At the DFT (r2SCAN) level, orthorhombic CuMgO2 [Cmme, #67] shows a computed least direct gap of 0.65 eV.
According to HSE06+SOC, mobile holes (h⁺) in orthorhombic LaInO3 [Imma, #74] has a Seebeck coefficient at 600 K (doping 1e+18 per cm³) of 702 μV/K, a Seebeck coefficient at 600 K (doping 1e+19 per cm³) of 504 μV/K, a Seebeck coefficient at 600 K (doping 1e+20 per cm³) of 309 μV/K and a Seebeck coefficient at 600 K (doping 1e+21 per cm³) of 149 μV/K.
According to HSE06+SOC, electrons in KCuHfS3 [Cmcm] has a Seebeck coefficient at 600 K (doping 1e+18 per cm³) of -666 μV/K, a Seebeck coefficient at 600 K (doping 1e+19 per cm³) of -468 μV/K, a Seebeck coefficient at 600 K (doping 1e+20 per cm³) of -274 μV/K and a Seebeck coefficient at 600 K (doping 1e+21 per cm³) of -94 μV/K.
At the r2SCAN+SOC level, tetragonal CaRh2Ge2 [I4/mmm, #139] (remark: The undoped crystal's own electrons and holes change the coefficient by 10 μV/K or more up to 10²¹ per cm³ at 300 K, up to 10²¹ at 600 K and up to 10²¹ at 900 K, and the second set's often at heavier doping and lower temperature too. Those values hang on the overlap, and on giving electrons and holes the same relaxation time. HSE06 gives these bands no gap) shows a undoped Seebeck coefficient (a, 300 K) of -2 μV/K, a undoped Seebeck coefficient (a, 600 K) of -3 μV/K, a undoped Seebeck coefficient (a, 900 K) of -3 μV/K, a undoped Seebeck coefficient (c, 300 K) of 2 μV/K, a undoped Seebeck coefficient (c, 600 K) of 4 μV/K and a undoped Seebeck coefficient (c, 900 K) of 6 μV/K.
At the r2SCAN+rVV10 level, orthorhombic Sr3AlP3 [Cmce, #64] shows a rms displacement along one axis at 0 K (Sr) of 0.045 Å, a rms displacement along one axis at 0 K (Al) of 0.051 Å and a rms displacement along one axis at 0 K (P) of 0.054 Å.
According to DFT (r2SCAN), hexagonal MgS [P63mc, #186] has an elastic constant (C11) of 90.7 GPa, an elastic constant (C12) of 50.4 GPa, an elastic constant (C13) of 39.9 GPa, an elastic constant (C33) of 98.3 GPa and an elastic constant (C44) of 18.8 GPa.
At the DFT (r2SCAN) level, LiAlSi4O10 [P2/c] (remark: without LO-TO splitting) shows a top optical phonon of 1212 cm-1.
According to DFT (r2SCAN), rhombohedral Y6SeO12 [R-3, #148] (remark: without LO-TO splitting) has a top optical phonon of 660 cm-1.